When the reactant complex of the gas-phase ligand exchange Ti(CH3)2I2 + Al(CH3)3 → Ti(CH3)3I + Al(CH3)2I (singlet) is calculated with ωB97X-D3(BJ), the Ti-I distance (bond that the reaction breaks) is 2.58 Å, the Ti-I Mayer bond order (bond that the reaction breaks) is 1.00, the Al-C distance (bond that the reaction breaks) is 1.97 Å, the Al-C Mayer bond order (bond that the reaction breaks) is 1.04, the Ti-C distance (bond that the reaction forms) is 4.04 Å and the Ti-C Mayer bond order (bond that the reaction forms) is 0.02.
When an intermediate in the gas-phase ligand metathesis TiI4 + Ga(CH3)3 → Ti(CH3)I3 + Ga(CH3)2I (singlet state, after bond formation but before bond cleavage) is calculated with ωB97X-D3(BJ), the Ti-I distance (bond that the reaction breaks) is 2.73 Å, the Ti-I Mayer bond order (bond that the reaction breaks) is 0.84, the Ga-C distance (bond that the reaction breaks) is 2.08 Å, the Ga-C Mayer bond order (bond that the reaction breaks) is 0.63, the Ti-C distance (bond that the reaction forms) is 2.42 Å and the Ti-C Mayer bond order (bond that the reaction forms) is 0.55.